Simulation summary

Q: What does r2SCAN give for Zn-site-doped ZnO (P63mc, [P]/([P]+[Zn]) = 6.25%, N_P = 2.6×10²¹ cm⁻³) (periodic array of neutral dopants, at the undoped r2SCAN lattice, a competing form, site symmetry 3m) (remark: not checked against measurements)?
A: The energy relative to the preferred form with site symmetry m is 1.10 eV, the mean nearest-neighbor distance of P is 1.546 Å, the shortest nearest-neighbor distance of P is 1.540 Å, the longest nearest-neighbor distance of P is 1.566 Å and the displacement of P from the lattice site is 0.04 Å.

Task: estimate the r2SCAN result for the 4H polytype of SiC (P6₃mc) in which tellurium occupies 0.781% of the carbon sites (3.8×10²⁰ dopants per cm³) (periodic array of neutral dopants, site beside 4 Si (hexagonal), at the undoped r2SCAN lattice, second-lowest competing form, site symmetry 3m) (remark: not checked against measurements).
Answer: energy relative to the preferred form with site symmetry m 0.20 eV, mean nearest-neighbor distance of Te 2.372 Å, shortest nearest-neighbor distance of Te 2.361 Å, longest nearest-neighbor distance of Te 2.375 Å and displacement of Te from the lattice site 0.05 Å